1. bare TiN(100), reaction Mo(cht)(CO)3 → C10H7MoO3* + H* (by C-H scission, on the surface's metal atoms; Mo(cht)(CO)3 = tricarbonyl(cycloheptatriene)molybdenum) at a full inhibitor layer of acetic acid (bound by AcOH → C2H3O2* + ½ H2; 5.6 per nm²), less one molecule per cell,, 1.78 nm² cell: r²SCAN+rVV10 Bader atomic charge of the Ti atom taking part in the reaction, at the transition state 1.87 e, Bader atomic charge of the C atom taking part in the reaction, at the transition state -0.35 e, Bader atomic charge of the H atom taking part in the reaction, at the transition state -0.19 e